Calculated properties

TiCo6Si3Ge3 (P3m1, No. 156)
functional: LDA (VWN)
remark: doubtful: it includes the strain energy of another functional's geometry
energy of mixing from TiCo6Ge6 and TiCo6Si6 in the P6/mmm structure: 15.09 meV/atom